DFT results

Hf3ZrO8 (P-4m2) was studied in GGA-PBE, where its lattice constant a equals 3.607 Å, its lattice constant c equals 10.50 Å, its density equals 9.172 g/cm³, its mean distance to the nearest neighbour equals 2.075 Å, its shortest distance from O to its first shell of neighbours equals 2.073 Å and its longest distance from O to its first shell of neighbours equals 2.079 Å.

AlBNP (P-6m2) (-3% uniaxial strain along [11-20]) was studied in PBE+D3(BJ), where its lattice constant a equals 3.160 Å, its lattice constant c equals 6.495 Å, its density equals 2.500 g/cm³, its mean distance to the nearest neighbour equals 1.801 Å, its shortest distance from P to its first shell of neighbours equals 1.798 Å and its longest distance from P to its first shell of neighbours equals 1.820 Å.

GeTi3O8 (P312) was studied in GGA-PBEsol, where its lattice constant a equals 5.797 Å, its lattice constant c equals 19.06 Å, its density equals 2.061 g/cm³, its mean distance to the nearest neighbour equals 1.776 Å, its shortest distance from Ge to its first shell of neighbours equals 1.741 Å and its longest distance from Ge to its first shell of neighbours equals 1.743 Å.

Within GGA-PBEsol, GaAlAsSb (R3m) (+1.6% biaxial strain in the (0001) plane) is found to have a lattice constant a of 4.256 Å, a lattice constant c of 20.35 Å, a density of 4.579 g/cm³, a mean distance to the nearest neighbour of 2.530 Å, a shortest distance from Ga to its first shell of neighbours of 2.563 Å and a longest distance from Ga to its first shell of neighbours of 2.648 Å.